Computed values

DFT (r2SCAN) run on Zn3Zr16Hf2N3 in #2, large pair separation finished: DOS within ~0.4 eV of EF = 0.760 states/eV per atom, E_int of the pair (< 0 for attraction) = 0.009 eV